Calculated properties

harmonic transition-state theory on optB88-vdW//rev-vdW-DF2 gives (CH3)2NNH2* dissociation to CH3N(CH2)NH2* + H* on CO/Rh(111) with 9.9 CO species/nm² (1.01 nm² of surface per periodic cell) (remark: the same calculation in rev-vdW-DF2 missed its lab check on clean surfaces' barriers; the layer rearranges into a higher form than its reference, and a lower one may exist; any barrier to entering the layer is left out; may be too fast, as any rise to the separated fragments isn't counted) a log10(reaction probability per collision from the gas) at 300 °C, site blocking by the layer ignored of 0.0.